bare C54-TiSi2(001) versus amorphous SiO2 with 4.1 OH per nm², initial uptake of (cyclopentadienyl)tris(dimethylamido)hafnium with no inhibitor, precursor at 10 Pa by transition-state theory on rev-vdW-DF2//r2SCAN+rVV10 (no better than guessing on published processes) (remark: this method missed its lab check on sticking probabilities; first steps on ideal surfaces, not a film's selectivity; one patch of a glass that a learned potential made; the slab has a lower form; this approach missed its lab check on selectivity; uptake on TiSi2(001) may be too high) → log₁₀ of the uptake selectivity ratio, TiSi₂(001) over SiO₂, at 150 °C 0.0, log₁₀ of the uptake selectivity ratio, TiSi₂(001) over SiO₂, at 250 °C -0.1